Calculated properties

Compound  Symmetry  Case  expt.  Theory  Remark  Result
ScCuOTe  Pmm2  -  -  GGA-PBEsol  doubtful  arithmetic mean of the Voigt and Reuss shear moduli 39.54 GPa; Young's modulus (Voigt–Reuss–Hill average) 102.1 GPa; isotropic Poisson ratio (VRH) 0.291; longitudinal sound velocity vl (polycrystalline) 4.761 km s⁻¹; polycrystalline transverse sound velocity 2.586 km s⁻¹; Debye temperature ΘD from the average sound velocity 329.6 K
ordered AlAs0.25P0.75  P-43m  -0.75% biaxial strain in the (111) plane  -  GW (G₀W₀@PBE)  -  calculated band gap 1.87 eV
Rb4HCl3  Imma  -  -  MS2  -  calculated band gap 4.16 eV
TaW4Ru3  P4/mmm  -  -  GGA-PBE  -  cell volume per atom 15.6 Å³ per atom
ordered Sn0.5Si0.5O2  Cmmm  +0.8% biaxial strain in the (100) plane  -  DFT-LDA  -  cell volume per atom 9.8 Å³ per atom
SiO2  P6222  +0.75% biaxial strain in the (10-10) plane  -  PBE+D3(BJ)  doubtful  orientationally averaged effective hole mass (harmonic average) 2.843 m0
t-Se  -  +2% uniaxial strain along [0001], other dimensions held  unstrained Se (hexagonal, P3121): band gap 1.74 eV (300 K, direct)  PBE+D3(BJ)  -  calculated band gap 0.27 eV
HfSn3C4  P-43m  -  -  GGA-PBE  -  lattice parameter a 5.081 Å; mass density 7.378 g/cm3; average distance from each atom to its closest neighbor 2.190 Å
Mg2SnBr6  -  sheet, -0.8% biaxial strain in its plane  -  HSE03  -  calculated minimum direct band gap 3.858 eV
Cu3TeS3Cl  R3m  +1% biaxial strain in the (0001) plane  -  GGA-PBEsol  doubtful  average electronic part of the relative permittivity 10.77; orientationally averaged refractive index in the long-wavelength limit 3.282
BeF2  Ibam  -  -  PBE+D3(BJ)  -  softest optical mode frequency at q = 0 (negative if unstable) 99.84 cm⁻¹
SrAl2ZrO6  R32  at 4.5 GPa  -  PET-OMat-S (machine-learned potential)  -  cell volume per atom 10.3 Å³ per atom